a-InGaZnO4 (cooling rate 270 K/ps), Zn atom (bonded to 4 O; 3.62 Å from the defect) at interstitial H (charge -1; as a hydroxyl; nearest metals Ga at 2.4 Å, In at 2.5 Å, Zn at 2.6 Å, In at 2.7 Å and Zn at 2.7 Å); LAK on r2SCAN geometries (remark: such values missed their lab check; a learned potential made the glass; it may ionize in a larger cell; metals trap two of the electrons, and in HSE06 such forms are almost never as stable as charge +1; includes a lasting rearrangement of the glass); C_Q(⁶⁷Zn) -24.2 MHz